DFT-r2SCAN run on Al4NbTi (Pm, No. 6) (remark: doubtful) finished: formation energy referenced to the Cmmm phases of TiAl2 and NbAl2 = -9.212 meV per atom